First-principles data

## InGaZnO<sub>4</sub> (amorphous), Zn atom (with a share of the trapped electrons; neighbours O at 1.97, 2.01 and 2.14 Å; nearest metal Ga at 2.49 Å; 1.62 Å from the defect) at an O vacancy holding one H (charge -1; as H on metal; the missing O was bonded to 2 Ga and 1 Zn; nearest metals Ga at 1.6 Å, Zn at 1.6 Å, Ga at 1.9 Å, Zn at 3.6 Å and Ga at 3.8 Å)
r2SCAN results
remark: a learned potential made the glass; metals trap two of the electrons, and in HSE06 such forms are almost never as stable as charge +1; includes a lasting rearrangement of the glass
gain of s electrons in the atom's sphere (relative to the same atom without the defect): 0.06